Q: What does DFT-r2SCAN give for Ir-site Sn at the [1-10] symmetric tilt Σ3 (112) grain boundary in CsCl-type IrAl (solute swapped for an Ir atom 1.4 Å from the plane of the boundary, one per 0.88 nm² of boundary area) (remark: not checked against measurements)?
A: The segregation energy from a substitutional site in bulk IrAl (negative if bound) is -1.61 eV.

Task: estimate the binary-encounter-Bethe (BEB) theory on G0W0 levels//ωB97X-D3(BJ) result for gaseous Co(OH) (name: hydroxocobalt) (remark: not checked against measurements; spin-contaminated).
Answer: total electron-impact ionization cross section at 8 eV 0.0296 Å², total electron-impact ionization cross section at 10 eV 0.219 Å², total electron-impact ionization cross section at 12 eV 0.639 Å², total electron-impact ionization cross section at 15 eV 1.43 Å², total electron-impact ionization cross section at 20 eV 2.67 Å² and total electron-impact ionization cross section at 30 eV 4.29 Å²

Task: estimate the DFT-HSE06 result for a C vacancy near the SiO2/4H-SiC(11-20) interface (2.3 Å into the 4H-SiC from interface 1, at a site bonded to 4 Si, Fermi level at the VBM of 4H-SiC, against graphite) (remark: one site in one model; the carrier is trapped on other atoms nearby; involves a charge that breaks a bond of the interface's own; not checked against measurements).
Answer: formation energy (charge +1) 1.78 eV and formation energy (charge 0) 3.09 eV

Task: estimate the HSE06 on r2SCAN geometries result for a Ga atom (bonded to 4 O; 3.57 Å from the defect) at an O vacancy holding one H (charge +1; as H on metal; the missing O was bonded to 1 Ga and 3 Zn; nearest metals Zn at 1.8 Å, Zn at 1.8 Å, Zn at 2.7 Å, Zn at 2.9 Å and Ga at 2.9 Å) in In-Ga-Zn oxide (amorphous, 1:3:6 metal atomic ratio) (remark: such values missed their lab check; a learned potential made the glass; includes a lasting rearrangement of the glass; the sign means little, as η is near 1).
Answer: quadrupole coupling C_Q of ⁷¹Ga 20.9 MHz

Q: What does DFT-r2SCAN give for a Zn atom (bonded to 5 O; 3.76 Å from the defect) at an O vacancy holding one H (charge -1; as H on metal; the missing O was bonded to 1 Ga and 3 Zn; nearest metals Zn at 1.8 Å, Zn at 1.9 Å, Ga at 2.3 Å, Zn at 2.4 Å and Zn at 3.3 Å) in amorphous Ga-Zn-O with Ga:Zn = 1:2 (remark: not checked against measurements; a learned potential made the glass; metals trap two of the electrons, and in HSE06 such forms are almost never as stable as charge +1; includes a lasting rearrangement of the glass; without the cell's charged background, about 0.2 eV higher per unit of positive charge; with the core hole its sign may differ)?
A: The initial-state Zn 1s binding-energy shift (relative to its element's mean in the defect-free film) is -0.32 eV and the initial-state Zn 1s binding-energy shift (relative to the same atom without the defect) is 0.15 eV.

Task: estimate the DFT-r2SCAN result for an N dangling bond (backed by two Si) with added H near the interface of SiO2 on Si3N4 (model 2) (2.9 Å into the amorphous Si3N4 from interface 2) (remark: one site in one model; a lower structure may be missing; not checked against measurements).
Answer: binding energy (positive if bound) relative to a free H atom (charge 0 before and after) 5.11 eV, binding energy (positive if bound) relative to a free H atom (Fermi level at the VBM of amorphous Si3N4) 5.11 eV, binding energy (positive if bound) relative to a free H atom (Fermi level at mid-gap of amorphous Si3N4) 3.81 eV and binding energy (positive if bound) relative to a free H atom (Fermi level at the CBM of amorphous Si3N4) 2.03 eV

Task: estimate the PBEsol on r2SCAN geometries result for interstitially incorporated W in amorphous Al3O3N (q = +4, EF = Eg/2 above the VBM, average of the lowest-energy sites of all cells) (remark: not checked against measurements; a learned potential made the glass).
Answer: solution energy (against bulk W) 4.17 eV and solution energy (against a free W atom) -4.98 eV

Task: estimate the r2SCAN+rVV10 result for antipolar orthorhombic (Pbca) HfO2 with La on 6.25% of the cation sites and Nb on 6.25% of the cation sites (clamped to the polar phase's (001) plane at 0% biaxial strain, in its own lowest orientation, one quasi-random Hf28La2Nb2O64 cell).
Answer: volume per cation site 33.46 Å³ and mean in-plane stress (positive if tensile) -0.3 GPa

Q: What does PW6B95-D3(BJ)//ωB97X-D3(BJ) give for the gas-phase protolysis RhClI2 + HI → RhI3 + HCl (remark: the same calculation in ωB97M-V missed its lab check on activation energies; a ground state's spin is unsure)?
A: The activation enthalpy at 298 K (from separated reactants, singlet path) is -41.0 kJ/mol.

Task: estimate the ωB97M-V/SMD//B3LYP-D4 result for acid hydrolysis of the Si–O bond in the low-k organosilicate cluster model Si(CH3)(OH)2-OSiH3 by aqueous H3O⁺ (no further explicit waters, etchant at 1 mol/L, associative path) (remark: this method missed its lab check; with so few waters the separated reactants lie too high, so the etchant seems too reactive).
Answer: electronic energy of the reactant complex relative to the separated reactants -41.0 kJ/mol, electronic energy of the first transition state relative to the separated reactants (Si-O forms) 28.8 kJ/mol, electronic energy of the intermediate relative to the separated reactants (adduct) 4.1 kJ/mol, electronic energy of the second transition state relative to the separated reactants (Si-O breaks) 14.5 kJ/mol and electronic energy of the product complex relative to the separated reactants -3.8 kJ/mol

Task: estimate the HSE06 ΔSCF on r2SCAN+rVV10 geometries result for a W atom (in F5W; bonded to 5 F, and to As of the surface) of the adsorbed product of the step WF6 → WF5* + F* on bare GaAs(110) (coverage 0.74 per nm²) (remark: its lab check passed, but had no case like this; its calibration, in a metal, may not carry over; the product may have lower forms; less sure, as electrons probably drifted into a level that the hole pulls down; less sure for a transition metal in a compound).
Answer: core-level W 4f7/2 binding energy (from the vacuum level of the adsorbate-free surface, calibrated to one measured line) 40.71 eV

Q: What does transition-state theory with Eckart tunneling on PW6B95-D3(BJ)//ωB97X-D3(BJ) give for the protolysis of Rh(C4H6)Cp with HCl in the gas phase, yielding Rh(CH2CHCHCH2)Cl + CpH (remark: the same calculation in ωB97M-V missed its lab check on rates; part of the path wasn't followed, so the barrier may be higher)?
A: The log10 of the rate constant in cm³ molecule⁻¹ s⁻¹ (100 °C, high-pressure limit) is -27.5, the log10 of the rate constant in cm³ molecule⁻¹ s⁻¹ (200 °C, high-pressure limit) is -24.5, the log10 of the rate constant in cm³ molecule⁻¹ s⁻¹ (300 °C, high-pressure limit) is -22.4 and the log10 of the rate constant in cm³ molecule⁻¹ s⁻¹ (400 °C, high-pressure limit) is -21.0.

Task: estimate the harmonic transition-state theory on optB88-vdW//rev-vdW-DF2 result for the reaction Ir(Me-amd)(CO)2* → Ir(CO)2* + Me-amd* on Ir(111) precovered with 1.9 Me-amd per nm² (1.61 nm² cell, Me-amd: N,N'-dimethylacetamidinate) (remark: the same calculation in rev-vdW-DF2 missed its lab check on clean surfaces' barriers; DFT didn't follow the whole path; may be too fast, as any rise to the separated fragments isn't counted).
Answer: log10 of the forward rate constant in s⁻¹ (200 °C) 11.4, log10 of the forward rate constant in s⁻¹ (300 °C) 11.9, log10 of the forward rate constant in s⁻¹ (400 °C) 12.2 and log10 of the reaction probability per collision from the gas (300 °C, if the layer doesn't block it) 0.0

Q: What does HSE06 at r2SCAN's lattice give for As on N's site next to P on N's site in wurtzite GaN (P63mc) (charge +1, C1 symmetry, local vibrational mode: the highest of 3, in a phonon gap) (remark: its lab check passed, but had no case like this)?
A: The harmonic wavenumber is 474 cm-1.

Task: estimate the DFT-PBEsol result for the band of the symmetric O-H stretch of hydrogen-bonded OH2 bonded to La (one mode per cell) at the reacting site before the step La-O-H* + HfCl4 → La-O-HfCl3* + HCl (earlier: LaCp3 binds at O-H and loses Cp as CpH, then H2O replaces the grafted group's Cp with OH, releasing CpH (twice)) on α-cristobalite SiO2(101) with 4.9 single silanols per nm² (1.6 nm² cell) (remark: not checked against measurements; other bonds also changed, which the equation doesn't show).
Answer: infrared intensity (per cell, field normal to the surface) 91 km/mol

Q: What does DFT-r2SCAN give for a Zn atom (bonded to 4 O; 2.35 Å from the defect) at interstitial H (charge -1; as a hydroxyl; nearest metals Zn at 2.3 Å, Zn at 2.4 Å, Zn at 2.4 Å, In at 2.7 Å and Zn at 2.8 Å) in amorphous In-Zn-O with In:Zn = 1:3 (remark: not checked against measurements; a learned potential made the glass; it may ionize in a larger cell; metals trap two of the electrons, and in HSE06 such forms are almost never as stable as charge +1; includes a lasting rearrangement of the glass; without the cell's charged background, about 0.2 eV higher per unit of positive charge; with the core hole its sign may differ)?
A: The initial-state Zn 1s binding-energy shift (relative to its element's mean in the defect-free film) is 0.01 eV and the initial-state Zn 1s binding-energy shift (relative to the same atom without the defect) is 0.32 eV.